Computed values

gaseous V(NH2)3, name: triamidovanadium / ωB97M-V//ωB97X-D3(BJ) (remark: not checked against measurements) / vertical ionization energy 7.64 eV / adiabatic ionization energy 7.03 eV / adiabatic electron affinity 0.51 eV / anion vertical detachment energy 0.97 eV
HN(CH₃)₂* on the Si-terminated hexagonal MoSi₂(101̄1) surface / detailed balance with unit sticking on optB88-vdW//rev-vdW-DF2 (remark: the same calculation in rev-vdW-DF2 missed its lab check on binding energies) / log10 of the desorption rate constant in s⁻¹ (200 °C) 4.6 / log10 of the desorption rate constant in s⁻¹ (300 °C) 6.8 / log10 of the desorption rate constant in s⁻¹ (400 °C) 8.2
O/Ru(0001) with 11.9 O atoms nm⁻² adsorbed on the originally clean surface, removal of one surface atom as RuO4(g), surface unit cell of 0.76 nm² / r²SCAN+rVV10 (remark: not checked against measurements; an upper bound) / removal energy (at the easiest site found, with any ligands taken from the surface) 8.62 eV
Si₂N₂O (space group Cmc2₁), P replacing Si, charge -1, atom: O with 1 P at 1.61 Å and 1 Si at 1.65 Å, 1.6 Å from the defect / r²SCAN ΔSCF (remark: such values missed their lab check) / core-level O 1s binding-energy shift (relative to the perfect crystal) -0.58 eV / initial-state part of the O 1s shift (relative to the perfect crystal) -0.23 eV / final-state (screening) part of the O 1s shift (relative to the perfect crystal) -0.35 eV
gas-phase reaction Si(OEt)4 + H2S → Si(OEt)3(SH) + EtOH / PBE0-D3(BJ) (remark: not checked against measurements; the barrier from the reactants' complex may be much higher) / activation enthalpy at 298 K (one step, from separated reactants) 108.7 kJ/mol / activation entropy at 298 K and 1 bar (one step, from separated reactants) -168 J/(mol K)
cubic Dy₂O₃, P replacing O / r²SCAN with HSE06 band edges (remark: this method missed its lab check on levels) / zero phonon line (hole capture at charge -1) 3.24 eV / relaxation energy (hole capture at charge -1) 0.83 eV / mean phonon energy (hole capture at charge -1) 49 meV / lower bound on the Huang Rhys factor (hole capture at charge -1) 17.1 / classical barrier to nonradiative capture (hole capture at charge -1) 1.73 eV / emission width at 300 K (hole capture at charge -1) 0.55 eV
O at an interstitial site in amorphous Ga-Zn oxide (Ga:Zn = 2:1 at. ratio), site with a peroxide local minimum at q = 0, O–cation distances 2.04 Å (Ga) and 2.21 Å (Ga) at one end, 1.94 Å (Zn) and 2.03 Å (Ga) at the other, E_F = E_VBM + E_g, w.r.t. ½O₂ / DD-PBE0 (remark: a learned potential made the glass; not checked against measurements, and a related check on crystals missed; a single hole may be bound too weakly; one site in one model) / formation energy (charge -1) -0.80 eV
bixbyite In2O3 (space group Ia-3), C on O's site next to a vacancy of O, charge 0 / DFT-r2SCAN / Bader charge of O (mean over 2 atoms 3.1 Å from the defect's centre) -1.29 e / Bader charge of O (one atom 3.2 Å from the defect's centre) -1.30 e / Bader charge of In (mean over 2 atoms 3.3 Å from the defect's centre) 1.85 e / Bader charge of O (one atom 3.3 Å from the defect's centre) -1.29 e / Bader charge of O (one atom 3.9 Å from the defect's centre) -1.27 e / Bader charge of O (one atom 4.3 Å from the defect's centre) -1.28 e
wet-etch step in which aqueous F⁻ breaks the Hf-O bond of the HfO₂ cluster model Hf(OH)₃-OHf(OH)₃, 1 further explicit water, etchant at 1 mol/L, a path on which the metal first binds the new group / ωB97M-V/C-PCM//B3LYP-D4 (remark: this method missed its lab check; includes the metal's uptake of water; the metal may hold too few waters; with so few waters the separated reactants lie too high, so the etchant seems too reactive; forms with a further bridge, which can be much lower, were left out) / Gibbs energy of the product complex relative to the separated reactants (25 °C) -70.3 kJ/mol
anation of [Fe(H₂O)₆]³⁺ by C₃H₃N₂⁻ in aqueous medium to yield [Fe(C₃H₄N₂)(OH)(H₂O)₄]²⁺ and H₂O, ligand, in any protonation state: pyrazole / LC-ωPBE-D3(BJ)/SMD//B3LYP-D4 with no outer waters (remark: the same calculation in ωB97M-V/SMD missed its lab check; the method's mean absolute error on like measurements is 8.8 log units) / log10 of the binding constant at 25 °C 32.3
HCl adsorbed on Ni/Si-terminated NiSi(111) precovered with 10.4 O per nm², 1.16 nm² cell / rev-vdW-DF2 (remark: this method missed its lab check on clean surfaces; the surface itself rearranges; the layer rearranges into a lower form than its reference; the layer has a lower arrangement that the search missed; the search may have missed a lower arrangement of the layer; may include a further rebuilding of the surface) / adsorption energy (negative if bound) -0.32 eV
amorphous Ta2O5, one H2 molecule, at one cell's lowest site, centred 3.15 Å from the nearest atom of the undisturbed glass, closest contact H to O 2.85 Å, at rest / r²SCAN+rVV10 (remark: a learned potential made the glass) / harmonic wavenumber of the guest with the glass held still (highest mode) 4330 cm-1 / harmonic wavenumber of the guest with the glass held still (2nd highest mode) 220 cm-1 / harmonic wavenumber of the guest with the glass held still (3rd highest mode) 210 cm-1 / harmonic wavenumber of the guest with the glass held still (4th highest mode) 130 cm-1
tetragonal (P42/nmc) phase of Hf₀.₅Zr₀.₅O₂ with cation-site Al on 12.5% of cation sites and anion-site F on 6.25% of anion sites, zero external stress, random alloy modelled by one Hf₁₄Zr₁₄Al₄O₆₀F₄ SQS / DFT-HSE06 (remark: not checked against measurements; the tetragonal cell is distorted, and is tetragonal only on average) / mean optical permittivity 4.26
rutile-type TiO₂–SnO₂ superlattice with (001) interfaces, 1 and 1 cation planes in turn, stress-free, space group Cmm2 / HSE06 on r²SCAN+rVV10 geometries (remark: not checked against measurements) / theoretical band gap 3.59 eV
Ruddlesden-Popper phase Ba₃Zr₂O₇, sp. gr. I4/mmm, zero applied stress / r²SCAN+rVV10 (remark: not checked against measurements; functionals give different space groups) / share of O in the valence band edge 0.99 / share of Zr in the conduction band edge 0.89 / share of Ba in the conduction band edge 0.07
amorphous SiO₂ surface with an OH density of 4.1 nm⁻², reaction [C4H10O3P]* + Ru(chd)(CO)3 → [C4H10O3P]Ru(chd)(CO)2* + CO (Ru(chd)(CO)3 = tricarbonyl(1,3-cyclohexadiene)ruthenium) at a full inhibitor layer of butylphosphonic acid (bound by BuPO3H2 + OH* → PC4H10O3* + H2O; 3.4 per nm²), less one molecule per cell,, 1.45 nm² slab cell, gas phase at 10 Pa / transition-state theory on ωB97M-V//r²SCAN+rVV10 (remark: not checked against measurements; no saddle was found; one patch of a glass that a learned potential made; the products lie above the transition state; the slab has a lower form; with estimated vibrations) / log10 of the reaction probability per collision (250 °C) -8.6
an isolated pair of neutral H and Pd atoms, lowest electronic state found, relative to the separate atoms / scalar-relativistic ωB97M-V (remark: not checked against measurements) / interaction energy (0.6 Å apart) 56.03 eV / interaction energy (0.7 Å apart) 30.45 eV / interaction energy (0.8 Å apart) 16.45 eV / interaction energy (0.9 Å apart) 8.449 eV / interaction energy (1 Å apart) 3.738 eV / interaction energy (1.1 Å apart) 0.943 eV
gas-phase oxidative addition Ru(dmbd)(CO)2 + H2 → RuH2(dmbd)(CO)2, dmbd: 2,3-dimethylbutadiene / PW6B95-D3(BJ)//ωB97X-D3(BJ) (remark: the same calculation in ωB97M-V missed its lab check on activation energies; a lower saddle may exist) / transition-state enthalpy at 298 K (relative to the separated reactants, singlet path, step 2 of 2) -35.1 kJ/mol
amorphous indium gallium oxide with an atomic In:Ga ratio of 1:5, O atom (bonded to 3 Ga; 3.26 Å from the defect) at an O vacancy holding one H (charge -1; as H on metal; the missing O was bonded to 1 In and 3 Ga; nearest metals Ga at 1.5 Å, Ga at 2.1 Å, Ga at 2.1 Å, In at 2.3 Å and In at 3.5 Å) / LAK on r²SCAN geometries (remark: such values missed their lab check; a learned potential made the glass; metals trap two of the electrons, and in HSE06 such forms are almost never as stable as charge +1) / quadrupole coupling C_Q of ¹⁷O 4.90 MHz
Si₃N₄(0001) (β phase, NH₂: 6.0 nm⁻², NH: 6.0 nm⁻²), Si atom (bonded to 2 H and 2 I, and to N of the surface) of intact adsorbed SiH2I2, coverage = 0.67/nm2 / r²SCAN ΔSCF on r²SCAN+rVV10 geometries (remark: its lab check passed, but had no case like this) / core-level Si 2p3/2 binding energy (from the vacuum level of the adsorbate-free surface, calibrated to one measured line) 105.23 eV / core-level Si 2p3/2 binding-energy shift (relative to the substrate's own line) 0.56 eV / initial-state part of the Si 2p3/2 shift (relative to the substrate's own line) 0.70 eV / final-state (screening) part of the Si 2p3/2 shift (relative to the substrate's own line) -0.14 eV
gaseous [CrO2Cl2]2 / PBE0-D3(BJ) / dipole moment 0.00 D / HOMO energy -9.76 eV / theoretical HOMO-LUMO gap 4.81 eV / zero-point energy 55.6 kJ/mol / standard entropy at 298 K 506 J/(mol K) / harmonic wavenumber of the strongest infrared band 1134 cm-1
Hf₀.₅Zr₀.₅O₂, tetragonal, S.G. P42/nmc, 6.25% of cation sites occupied by Si, epitaxial constraint: polar phase (001), biaxial strain -3%, orientation of lowest energy for this phase, 1 SQS, Hf₁₅Zr₁₅Si₂O₆₄ / r²SCAN+rVV10 (remark: this method missed its lab check; the tetragonal cell is distorted, and is tetragonal only on average) / mean static permittivity (at fixed strain) 26.8 / static permittivity normal to the film (at fixed strain, with its fourfold axis along the film's normal) 19.2 / lowest principal static permittivity (at fixed strain) 19.1 / middle principal static permittivity (at fixed strain) 27.6 / highest principal static permittivity (at fixed strain) 33.7
dissociative electron attachment to gas-phase HfCl₃(NH₂) producing HfCl₃⁻ and NH₂ / PBE0-D3(BJ)//ωB97X-D3(BJ) (remark: not checked against measurements) / thermochemical threshold energy at 0 K 3.35 eV
perovskite-phase SrTiO₃ with 2 niobium substituted for titanium and 1 strontium vacancy for every 8 formula units, stress-free P2 cell, most stable ordering found, pseudocubic frame with a ≤ b ≤ c / r²SCAN+rVV10 (remark: not checked against measurements) / lattice constant a 3.891 Å / lattice constant b 3.900 Å / lattice constant c 3.948 Å / volume per formula unit 59.90 Å³ / mean bond angle at the anions that join octahedra 169.9 degrees / largest deviation of a cell angle from 90° 0.1 degrees
wz-AlN:Mg,Si with 16.7% Mg and 16.7% Si as percentages of all cation sites, zero external stress, random alloy modelled by one Al₃₂Mg₈Si₈N₄₈ SQS, no domain walls / DFT-HSE06 (remark: not checked against measurements) / piezoelectric constant e33 1.45 C/m² / piezoelectric constant e31 -0.58 C/m² / piezoelectric constant e15 -0.31 C/m² / piezoelectric constant e31,f of a clamped film -1.03 C/m²
gaseous CrOF4, name: tetrafluorooxochromium / PBE0-D3(BJ)//ωB97X-D3(BJ) (remark: not checked against measurements; the double hybrid and the other functionals disagree) / vertical ionization energy 14.03 eV / adiabatic ionization energy (the cation is rearranged) 12.37 eV
intermetallic SrPb (space group Cmcm), geometry optimized at the r²SCAN level, axis convention c < a < b / HSE06 + Boltzmann transport with a constant relaxation time (remark: the same calculation in r2SCAN missed its lab check on Hall coefficients for a constant mean free path; a component's sign depends on the scattering that is assumed; so anisotropic that a polycrystal's value can lie far from the mean) / ordinary weak-field Hall coefficient at 295 K (negative if electron-like) (field along a) -18.0 ×10⁻¹⁰ m³/C / ordinary weak-field Hall coefficient at 295 K (negative if electron-like) (field along b) 10.6 ×10⁻¹⁰ m³/C / ordinary weak-field Hall coefficient at 295 K (negative if electron-like) (field along c) -3.06 ×10⁻¹⁰ m³/C / ordinary weak-field Hall coefficient at 295 K (negative if electron-like) (averaged over directions) -3.49 ×10⁻¹⁰ m³/C
Zn substituting for Al at the Σ5 (310)[001] symmetric tilt grain boundary in CsCl-type NiAl, one solute atom per 0.78 nm² / DFT-r2SCAN (remark: not checked against measurements; the host has moments that may be an artifact) / Rice-Wang change in the work of separation per solute atom (negative if embrittling) (solute at its most stable site on either fracture surface) -0.16 eV / change in the work of separation per area (solute at its most stable site on either fracture surface) -0.03 J/m² / free-surface segregation energy from a substitutional site in bulk NiAl (negative if bound) (solute at its most stable site on either fracture surface) -0.48 eV
F-covered monoclinic HfO₂(1̄11), 18.3 F atoms/nm², reaction Hf* + 4 F* + 2 HNMe2(g) → Hf vacancy + HfF2(NMe2)2(g) + 2 HF(g) at a top Hf atom (originally bonded to already come out onto the surface, 6.3 Å from its site, and has 6 F), reconstructed surface, 1.31 nm² cell / r²SCAN+rVV10 (remark: this method missed its lab check on which materials etch; the surface has many rebuilt forms, and lower ones may exist; the surface is metastable, as it has a lower form) / overall reaction energy per atom removed 5.11 eV
SiCl₃N(CH₃)₂ adsorbed on C54-TiSi₂(111) with Si termination / r²SCAN+rVV10//rev-vdW-DF2 (remark: the same calculation in rev-vdW-DF2 missed its lab check) / adsorption energy (negative if bound) -0.67 eV / formation energy (against CH4(g), NH3(g), SiH4(g), HCl(g) and H2(g)) -1.68 eV
3C-SiC, Rh replacing C, q = +1, no scattering by free electrons or holes / r²SCAN + T-matrix and Boltzmann transport (remark: this method missed its lab check on dopants that give free carriers; the defect's scattering is probably a little low; may not be converged in the phonon mesh) / threshold defect concentration (lowering the lattice thermal conductivity at 300 K by 10%) 4e+18 cm⁻³ / threshold defect concentration (lowering the lattice thermal conductivity at 300 K by 50%) 6.1e+19 cm⁻³
low-density amorphous structure of InGaZnO₄ at 5.53 grams per cubic centimetre, O atom (bonded to 2 In and 1 Ga at 1.84 to 2.34 Å), defect-free quenched configuration #5 / LAK on r²SCAN geometries (remark: such values missed their lab check; a learned potential made the glass) / quadrupole coupling C_Q of ¹⁷O 5.51 MHz